BN in F-43m, C on N's site next to a vacancy of N, charge 0, atom: B with 1 C at 1.51 Å and 2 N at 1.52 Å, 1.5 Å from the defect by r2SCAN meta-GGA -> ground-state Bader charge of B 1.93 e, Bader charge difference Δq of B (defective minus pristine crystal) -0.26 e